Formula; Symmetry; Case; Functional; Volume per atom [Å^3/atom]
ordered In0.25Al0.75P; #38; -; PET-MAD-S 1.6+D3(BJ) (machine-learned potential); 21.4
YClBr2; C2/m; +2.25% biaxial strain in the (001) plane; rVV10; 34.5